Q: What does rev-vdW-DF2 give for RhCl(CO)2 adsorbed on Si-terminated MnP-type RhSi(011) (axes b < a < c) precovered with 7.6 I per nm² (1.58 nm² cell)?
A: The d(Rh–C) in the adsorbate is 1.85 Å, the d(C–O) in the adsorbate is 1.15 Å and the d(Rh–Cl) in the adsorbate is 2.34 Å.

Q: What does r2SCAN meta-GGA give for hafnium-site cobalt (CoHf) in HfSiO4 (hafnium(IV) silicate) (space group I4_1/amd) (overall spin moment 6 μB when the defect charge is +1, 5 μB when it is 0) (remark: the same atoms are lower as another defect; the spin is unsure; one charge would lose its carrier to a band; depends on the cell's size; this method missed its lab check)?
A: The (+/0) donor level above the valence band is -0.14 eV and the (+/0) donor level below the conduction band is 6.13 eV.

Task: estimate the r²SCAN+rVV10 result for layered hexagonal AlN co-doped with 16.7 cat% Mg and 16.7 cat% Zr, held flat (εxx = εyy = -1% referred to the wurtzite phase's (0001) plane, one SQS realization, Al32Mg8Zr8N48).
Answer: crystal volume per cation-sublattice site 20.53 Å³, lattice constant ratio (c/a) 1.432 and mean of the two in-plane normal stresses (positive in tension) -30.9 GPa

Task: estimate the r²SCAN+rVV10 result for the reaction SiCl4 → SiCl3* + Cl* (dissociative adsorption) on uncovered Cu(111) surface (0.88 nm² simulation cell) (remark: this method missed its lab check on barriers).
Answer: activation energy from the adsorbed state 0.78 eV, ETS − E(separated reactants) 0.29 eV, energy barrier of the reverse step 1.77 eV and energetic span δE, max(Ej − Ei) with state j after state i 0.78 eV

Task: estimate the DD-PBE0 on HSE06 geometries result for indium-site zinc paired with indium-site zinc (ZnIn–ZnIn) in bixbyite diindium trioxide (charge -1, spin 1/2, on the In site with 6 O at a mean 2.18 Å and the In site with 6 O at a mean 2.19 Å, about C1 symmetry, nucleus: Zn with 5 O at 2.05 to 2.16 Å, part of the defect, 2.58 Å from the atom with the most spin) (remark: this charge is never the stable one).
Answer: quadrupole coupling constant of ⁶⁷Zn 17.4 MHz and spin density integrated over the atom's Voronoi cell 0.004 electrons

Q: What does r²SCAN+rVV10 give for the band of the wag of NH2 bonded to Si (mixed with the bend of NH bonded to two Si; one mode per cell) at the reacting site after the step Ru(chd)(CO)3 → Ru(chd)(CO)2* + CO (chd = 1,3-cyclohexadiene) on β-Si3N4(0001) (NH2: 6.0 nm⁻², NH: 6.0 nm⁻²) (slab model with a cell area of 1.5 nm²) (remark: the product may have lower forms; less sure, as it couples to atoms that were held)?
A: The relative contribution of the named vibration to the band is 35 %.

Task: estimate the HSE06 on r²SCAN geometries result for an O atom (bonded to 4 In; 3.39 Å from the defect) at interstitial H (charge +1; as a hydroxyl; nearest metals In at 2.5 Å, In at 2.6 Å, In at 2.6 Å, In at 2.7 Å and In at 3.2 Å) in amorphous In-Ga-Zn-O (In:Ga:Zn = 10:1:1) (remark: such values missed their lab check; a learned potential made the glass).
Answer: C_Q(¹⁷O) -2.52 MHz

Q: What does ωB97X-D3(BJ) give for the gas-phase ligand exchange MoO2(acac)2 + Zn(C2H5)2 → MoO2(C2H5)(acac) + Zn(C2H5)(acac) (acac: acetylacetonate)?
A: The r(Mo–O) of the reacting bond in the first reactant is 2.00 Å, the Mayer bond order in reactant 1 of the Mo–O bond involved in the reaction is 0.95, the q_Hirshfeld(Mo) in the first reactant is 0.93 e, the length of the zinc–carbon bond that reacts in the second reactant is 1.96 Å, the second-reactant Mayer bond order for the Zn–C bond that undergoes reaction is 0.97 and the Hirshfeld charge on Zn in the second reactant is 0.48 e.

Q: What does transition-state theory on PBEsol give for an isolated C adatom on Ru(10-10) (remark: the same calculation in r2SCAN+rVV10 missed its lab check on barriers)?
A: The per-path rate constant for hopping in the lowest-barrier direction at 25 °C is 0.19 s⁻¹, the per-path rate constant for hopping in the lowest-barrier direction at 100 °C is 100 s⁻¹, the per-path rate constant for hopping in the lowest-barrier direction at 250 °C is 130000 s⁻¹ and the per-path rate constant for hopping in the lowest-barrier direction at 400 °C is 7e+06 s⁻¹.

Q: What does DFT (PBEsol) give for P diffusion along the Σ9 (221)[1-10] symmetric tilt grain boundary in fcc Rh (remark: the same calculation in r2SCAN missed its lab check)?
A: The migration energy of the substitutional phosphorus–rhodium vacancy complex along [1-10] is 0.66 eV, the migration energy of the substitutional phosphorus–rhodium vacancy complex along [11-4] is 1.57 eV and the P interstitial(cy) migration barrier along [1-10] is 0.80 eV.

Task: estimate the RPBE//rev-vdW-DF2 result for the reaction Si3H8* → SiH3SiHSiH3* + H* on Mo/Si-terminated tetragonal MoSi2(110) (remark: an adsorbate has partly split; it probably has a faster way to split).
Answer: energy barrier for the surface reaction from the adsorbed initial state 0.31 eV

Task: estimate the HSE06-D3(BJ)//r²SCAN+rVV10 result for the reaction O-H* + Al2Me6 → O-Al2Me5* + CH4 (first ligand exchange) on hydroxylated α-Al2O3(0001) slab carrying 15.3 bridging OH groups per square nanometre (computational cell spanning 1.37 nm^2) (remark: not checked against measurements; a bond of the adsorbed molecule has already changed; that state lies past the path's highest saddle).
Answer: pre-reaction adsorption energy (negative = energetically favorable) -1.50 eV

Q: What does HSE06-D3(BJ)//r²SCAN+rVV10 give for the etch step (*O)3SiH + H2O(g) → (*O)2SiH(OH) + *OH (H2O breaking the Si-O back bond) on α-cristobalite SiO2(101) with 4.9 Si-H per nm² (1.63 nm² cell) (remark: r2SCAN+rVV10 missed its lab check on barriers)?
A: The activation energy from the adsorbed state is 1.49 eV, the energy of the transition state with respect to the infinitely separated reactants is 1.28 eV, the Ea (reverse) is 0.74 eV and the overall barrier height (largest energy of any state relative to any preceding state) is 1.49 eV.

Q: What does HSE06 hybrid DFT give for zirconium-site silicon paired with zirconium-site silicon (SiZr–SiZr) in monoclinic zirconium(IV) oxide (space group P2_1/c) (charge -1, spin 1/2, about C1 symmetry, nucleus: Si with 4 O at 1.64 to 1.67 Å, part of the defect, 5.87 Å from the atom with the most spin) (remark: this charge is never the stable one; the isotropic part lacks core polarization)?
A: The isotropic part of the ²⁹Si hyperfine tensor is 0.03 MHz and the silicon-29 dipolar hyperfine coupling constant (A∥ − A_iso)/2 is -0.05 MHz.

Task: estimate the HSE06 on r²SCAN geometries result for an ordered alloy with Bi substituting for 1 of 16 Ge atoms in Ge (germanium) (space group Fd-3m) (neutral Ge15Bi supercell, space group F-43m, uniaxial tension along [111], all other stress components relaxed) (remark: not checked against measurements; a rough estimate, from a coarse k-mesh; the structure may change to another form before the highest stress; earlier instabilities weren't tested).
Answer: ideal tensile strength estimated at the r2SCAN peak strain 11.8 GPa

Task: estimate the r2SCAN meta-GGA result for Ni at the coincidence interface of Mo(110) with N-terminated WC-type TaN(0001) (one solute atom per 1.05 nm², matched at 15:14 surface cells, rotated by 0.4°, TaN strained by 1.4% and -0.7%) (remark: this method missed its lab check; an idealized interface, with no sites tried inside the TaN; the fracture surfaces are metastable).
Answer: Rice-Wang change in work of separation per solute atom, solute on the Mo fracture surface (negative if embrittling) -0.89 eV and change in work of separation per unit area (solute on the Mo fracture surface) -0.14 J/m2

Q: What does r²SCAN+rVV10 + harmonic transition-state theory on rescaled r²SCAN geometries and vibrations give for fluorine hopping between interstitial positions in IrSi (iridium monosilicide) (space group Pnma) (kick-out configuration with F in place of Si at the energy minimum, transport along the fastest axis [010], 1 bar F2 atmosphere, hypothetical dilute solution with no compound forming) (remark: not checked against measurements; the barrier along one axis is at rougher settings; one hop wasn't confirmed by a DFT saddle, so a barrier may be higher)?
A: The base-10 logarithm of the permeability in atoms per meter per second at 100 °C is 4.3, the base-10 logarithm of the permeability in atoms per meter per second at 400 °C is 10.0 and the base-10 logarithm of the permeability in atoms per meter per second at 800 °C is 12.7.

Q: What does r²SCAN-D4/SMD//B3LYP-D4 give for the aqueous cleavage of the Si-Si bond of SiH(OH)2-SiH3 (a cluster model of silicon) by HF2⁻ with NH4⁺ (3 further explicit waters, etchant at 1 mol/L, its parts already together, associative path) (remark: this method missed its lab check; the change with temperature is unreliable)?
A: The log10 k (Eyring, per bond, k in s⁻¹, 80 °C, 1 M preassociated etchant) is 3.1.

Q: What does DD-r²SCAN + one-dimensional multiphonon theory with HSE06 coupling give for Si on Hf's site next to interstitial H in monoclinic HfO2 (space group P21/c) (net spin 1 μB at charge 0 and 0 μB at charge -1) (remark: one charge is never the lowest (negative U); one vibration describes it poorly; the host also self-traps holes; near or past the s-wave limit, so it only shows fast capture; such values missed their lab check badly, and real capture can be far faster)?
A: The σp (direct multiphonon, 300 K, q = -1) is 1.5e-14 cm².

Q: What does HISS give for an N dangling bond bonded to two Si, close to the interface of Si3N4 on polar Al0.25Ga0.75N faces (2.4 Å into the amorphous Si3N4 from interface 2, the N face, (000-1), of Al0.25Ga0.75N against Si3N4, total charge 0, reaction: N-H + H′2 → N-H′ + HH′) (remark: one path at one site in one model; an end point may not be fully relaxed; the path dips below its end; not checked against measurements)?
A: The ΔE_rxn is 0.00 eV.

Task: estimate the LAK on r²SCAN geometries result for an In atom (neighbours O at 2.00, 2.06, 2.12 and 2.13 Å; nearest metal In at 3.20 Å; 2.42 Å from the defect) at an O vacancy holding one H (charge 0; as H on metal; the missing O was bonded to 3 In; nearest metals In at 2.2 Å, In at 2.3 Å, In at 2.4 Å, Zn at 3.2 Å and In at 3.7 Å) in reduced-density amorphous InGaZnO4 (ρ = 4.75 g cm⁻³) (remark: not checked against measurements; a learned potential made the glass; it may ionize in a larger cell; the isotropic part lacks core polarization; this form is never the stable one in HSE06).
Answer: isotropic part of the ¹¹⁵In hyperfine tensor -137 MHz, smallest-magnitude eigenvalue of the In-115 hyperfine matrix -129 MHz, intermediate-magnitude principal value of the ¹¹⁵In hyperfine tensor -136 MHz and largest-magnitude principal value of the ¹¹⁵In hyperfine tensor -146 MHz

Q: What does optB88-vdW//rev-vdW-DF2 give for the reaction SiN(C(CH3)(NCH(CH3)2))(CH(CH3)2)* → iPr-amd* + Si* on Ni/Si-terminated NiSi(010) (axes b < a < c) (iPr-amd: N,N'-diisopropylacetamidinate) (remark: the same calculation in rev-vdW-DF2 missed its lab check; the surface itself rearranges)?
A: The energy barrier for the surface reaction from the adsorbed initial state is 0.59 eV.

Task: estimate the r²SCAN ΔSCF on r²SCAN+rVV10 geometries result for a C atom (in C3H9Si; bonded to 3 H and Si; one of 3 alike) of the adsorbed product of the step SiMe3(NMe2) → SiMe3* + NMe2* on W(110), with half a layer of O in threefold hollows (2×1) (coverage 0.88 per nm²) (remark: its lab check passed, but had no case like this; the product may have lower forms; the hole is probably overscreened in this small cell).
Answer: C 1s BE (vs. EF, one-point calibration to experiment) 284.38 eV

Task: estimate the r2SCAN meta-GGA result for CoAl (cobalt monoaluminide) (space group Pm-3m) (tensile loading in the [221] direction, uniaxial stress state) (remark: run without spin, though a magnetic state lies lower at the highest stress; past the first instability in r2SCAN).
Answer: lowest phonon frequency at 17.5% tensile strain (small-supercell wavevectors, translational modes excluded, negative if imaginary) 2.89 THz and lowest phonon frequency at 20% tensile strain (small-supercell wavevectors, translational modes excluded, negative if imaginary) 1.70 THz